Computed values

crystal  symmetry  case  method  theoretical band gap [eV]
Si2GeC  P-4m2  -1.6% uniaxial strain along [110]  GGA-PBE  0.0